{"formula": "wurtzite GaN", "sg": "P6_3mc, No. 186", "case": "arsenic–boron complex (As_N–B_Ga), charge +1, spin 1/2, about Cs symmetry, nucleus: Ga with 4 N at 1.93 to 2.01 Å, 4.77 Å from the atom with the most spin, mean of 2 alike", "xc": "hybrid DFT (HSE06)", "remark": "the isotropic part lacks core polarization", "smallest-magnitude principal value of the ⁶⁹Ga hyperfine tensor [MHz]": 4.42, "⁶⁹Ga A-tensor eigenvalue of intermediate magnitude [MHz]": 5.01, "⁶⁹Ga A-tensor eigenvalue of largest magnitude [MHz]": 26.5}
{"formula": "BAs (F-43m) with Se on 3.12% of the As sites (1.1×10²¹ cm⁻³)", "case": "periodic array of neutral dopants, at the undoped r2SCAN lattice, site symmetry -43m", "xc": "DFT (r2SCAN)", "remark": "not checked against measurements", "average bond length around Se [angstrom]": 2.126, "shift of Se away from its nominal lattice site [angstrom]": 0.00, "average bond length of the replaced host atom before doping [angstrom]": 2.072}
{"formula": "bare Rh(111)", "case": "surface Rh atom (bonded to H and 9 Rh, and to Si of the adsorbate; 0.1 Å above the adsorbate-free surface's top heavy atom; one of 2 alike) beside intact adsorbed SiH2, coverage 1.01 per nm²", "xc": "r2SCAN ΔSCF on r2SCAN+rVV10 geometries", "remark": "its lab check passed, but had no case like this; partly dissociated, with a bond stretched by over 18%; at best metastable, as a reacted form is lower", "binding energy of the Rh 3d5/2 photoemission line (zero at the Fermi level, calibrated using one measured line) [eV]": 307.28, "Rh 3d5/2 relative binding energy (substrate line set to zero) [eV]": 0.06, "initial-state contribution to the substrate-referenced rhodium 3d5/2 binding-energy shift [eV]": -0.23, "final-state component of the Rh 3d5/2 CLS (referenced to the substrate line) [eV]": 0.29}
{"formula": "an O vacancy holding one H in amorphous In-Sb oxide (In:Sb = 5:1)", "case": "Fermi level at the conduction band minimum, against ½O2 and ½H2", "xc": "hybrid DFT (HSE06)", "remark": "a learned potential made the glass; not checked against measurements; some of its traps are shallow in r2SCAN, and may ionise in a larger cell", "standard deviation of the site-dependent formation energy for the charge state q = -1 [eV]": 0.25}
{"formula": "bare β-Si3N4(0001)", "case": "O atom (bonded to C; O-C 1.16 Å) of intact adsorbed dicobalt hexacarbonyl tert-butylacetylene, coverage 0.67 per nm²", "xc": "HSE06 ΔSCF on r2SCAN+rVV10 geometries", "remark": "its lab check passed, but had no case like this; the surface is metastable, as it has a lower form; partly dissociated, with a bond stretched by over 18%; at best metastable, as a reacted form is lower; a bond of the surface opens", "O 1s binding energy (referenced to the vacuum level of the adsorbate-free surface, calibrated to one measured line) [eV]": 537.79}
{"formula": "clean (110) surface of tungsten", "case": "band of the antisymmetric deformation of CH3 bonded to Si and W (mixed with the umbrella of CH3 bonded to Si and W; the lower in wavenumber of 2 such; 2 modes per cell) at the reacting site after the step SiMe3(NMe2) → SiMe3* + NMe2*, 1.1 nm² cell", "xc": "r2SCAN+rVV10", "remark": "such values missed their lab check in r2SCAN+rVV10; the product may have lower forms", "intensity-weighted band centre (harmonic) [cm-1]": 1309, "harmonic wavenumber ν̃ of the deuterated analogue (D instead of H) [cm-1]": 942}
{"formula": "alpha-Ti", "sg": "P6_3/mmc, No. 194", "case": "diffusion of titanium-site nickel via titanium vacancies, path: the lowest for long-range travel within one plane", "xc": "DFT (PBEsol)", "remark": "a rival form or path lies close; this method missed its lab check", "minimum eigenvalue of ΔP_ij = P_ij(saddle) − ⟨P_ij(ground state)⟩, averaged over orientations, P being the elastic dipole tensor (positive for expansion) [eV]": 0.3, "middle eigenvalue of ΔP = P_saddle − ⟨P_ground state⟩, with ⟨ ⟩ the average over orientations (positive for lattice expansion) [eV]": 1.3, "largest principal value of the saddle-point elastic dipole tensor relative to the orientationally averaged ground-state dipole tensor (positive for lattice expansion) [eV]": 4.7}
{"formula": "amorphous InZnO_x (In/Zn = 5/1)", "case": "In atom (bonded to 5 O; 2.85 Å from the defect) at an O vacancy holding one H (charge -1; as H on metal; the missing O was bonded to 3 In; nearest metals In at 1.7 Å, In at 2.0 Å, In at 2.3 Å, In at 2.9 Å and Zn at 3.4 Å)", "xc": "DFT (r2SCAN)", "remark": "not checked against measurements; a learned potential made the glass; the structure isn't a minimum in HSE06; it may ionize in a larger cell; metals trap two of the electrons, and in HSE06 such forms are almost never as stable as charge +1; without the cell's charged background, about 0.2 eV higher per unit of positive charge; with the core hole its sign may differ", "initial-state contribution to the In 1s binding energy shift from the average over In atoms in the defect-free film [eV]": 0.26, "defect-induced initial-state shift in the In 1s binding energy of the same atom [eV]": 0.00}
{"formula": "a-In–Ga–Zn–O with cation ratio In:Ga:Zn = 2:3:1", "case": "O atom (bonded to 1 In and 2 Ga at 1.82 to 2.18 Å), defect-free, quenched sample 6", "xc": "r2SCAN with semicore states", "remark": "such values missed their lab check; a learned potential made the glass", "¹⁷O quadrupole coupling C_Q (eQV_zz/h) [MHz]": 3.75}
{"formula": "monoclinic-phase (001) HfO2 on top of a-SiO2", "case": "O vacancy (charge +1; spin moment 1 μB; 5.9 Å into the monoclinic HfO2 from the interface; nearest its centre are Hf at 2.1 Å, Hf at 2.2 Å and Hf at 2.2 Å) in a stack", "xc": "PBEsol on HSE06 geometries", "remark": "atoms' shifts narrowly missed their lab check; one small model of the interface", "defect-induced Hf 4f core-level binding energy shift (initial-state approximation, single atom at 3.6 Å from the defect centre, higher-valued of 2 groups there) [eV]": 0.22, "defect-induced initial-state Hf 4f core-level shift for one atom 3.7 Å from the defect center [eV]": 0.20}
{"formula": "amorphous In-Zn oxide (In:Zn = 1:3)", "case": "Zn atom (bonded to 4 O; 3.43 Å from the defect) at an O vacancy with one H 3.7 Å away (charge -1; as H on metal; the missing O was bonded to 4 Zn; the metals nearest to the vacant site are Zn at 1.3 Å, Zn at 1.7 Å, Zn at 1.7 Å, Zn at 2.8 Å and In at 3.3 Å)", "xc": "DFT (r2SCAN)", "remark": "such values missed their lab check; a learned potential made the glass; it may ionize in a larger cell; metals trap two of the electrons, and in HSE06 such forms are almost never as stable as charge +1; includes a lasting rearrangement of the glass", "⁶⁷Zn NQCC (C_Q) [MHz]": 26.7, "asymmetry η_Q of the quadrupole coupling tensor": 0.22}
{"formula": "monoclinic HfO2", "sg": "P2_1/c, No. 14", "case": "magnesium–scandium complex (Mg_Hf–Sc_Hf), in its lowest form at each charge", "xc": "hybrid DFT (HSE06)", "remark": "the supercell may bias an open shell's anisotropy; its two charges lie on unlike sites or axes; not checked against measurements", "CTL (0/-1) referenced to the valence band edge, cell volume changed hydrostatically by -1.5% [eV]": 1.000, "CTL (0/-1) referenced to the valence band edge, cell volume changed hydrostatically by +1.5% [eV]": 1.049, "ε(0/-1) − E_VBM at -2% biaxial (001) strain [eV]": 1.064, "ε(0/-1) − E_VBM at +2% biaxial (001) strain [eV]": 1.017, "CTL (0/-1) referenced to the valence band edge at -1% strain, uniaxial loading along [100] [eV]": 1.024, "CTL (0/-1) referenced to the valence band edge at +1% strain, uniaxial loading along [100] [eV]": 1.008}
{"formula": "Si–N bond-breaking reaction of Si(NHSiH3)(NH2)2-NHSiH3 (a cluster representing silicon nitride) with F⁻ and NH4⁺ in water", "case": "3 further explicit waters, etchant at 1 mol/L, its parts already together, associative path", "xc": "r2SCAN-D4/SMD//B3LYP-D4", "remark": "this method missed its lab check", "Gibbs free energy of association of the separated reactants into the reactant complex at 25 °C [kJ mol⁻¹]": 14.5, "Gibbs free energy of the first transition state (Si-F bond formation) relative to the separated reactants at 25 °C [kJ mol⁻¹]": 43.7, "relative Gibbs energy of intermediate 1 (adduct, 25 °C, separated reactants = 0) [kJ mol⁻¹]": 28.6, "Gibbs free energy of the second transition state (H transfer) relative to the separated reactants at 25 °C [kJ mol⁻¹]": 30.8, "Gibbs free energy change from the separated reactants to the second intermediate, an adduct, at 25 °C [kJ mol⁻¹]": 21.6, "ΔG(separated reactants → Si-N cleavage TS3) at 25 °C [kJ mol⁻¹]": 34.5}
{"formula": "a single Na adatom on Au(100)", "xc": "transition-state theory on RPBE with r2SCAN+rVV10's prefactor", "remark": "the same calculation in r2SCAN+rVV10 missed its lab check on barriers; the prefactor is assumed, and may be tenfold off", "atomic exchange rate per path, adatom with surface atom, at 25 °C [s⁻¹]": 100000, "atomic exchange rate per path, adatom with surface atom, at 100 °C [s⁻¹]": 3.2e+06, "atomic exchange rate per path, adatom with surface atom, at 250 °C [s⁻¹]": 1.6e+08, "atomic exchange rate per path, adatom with surface atom, at 400 °C [s⁻¹]": 1.4e+09}
{"formula": "oxidative attack of H2SO5 on the Si–Si bond of SiH2F–SiH3 (a cluster representing silicon) in water", "case": "3 further explicit waters, etchant at 1 mol/L, its parts already together, an alternative to the lowest path found, one-step oxidation", "xc": "ωB97M-V/SMD//B3LYP-D4", "remark": "this method missed its lab check", "activation free energy at 25 °C (largest rise from the reactants or any earlier minimum) [kJ mol⁻¹]": 97.0}
{"formula": "reaction AlH3(N(CH3)3)* → AlH3* + N(CH3)3* on Al-terminated Al3Ta(110) precovered with 7.2 Cl per nm²", "case": "1.4 nm² cell", "xc": "optB88-vdW//rev-vdW-DF2", "remark": "the same calculation in rev-vdW-DF2 missed its lab check on clean surfaces' barriers; the surface itself rearranges; an adsorbed state may be short-lived; the layer has a lower arrangement that the search missed; may include a further rebuilding of the surface; further bonds break past the saddle", "energy barrier for the surface reaction from the adsorbed initial state [eV]": 1.27}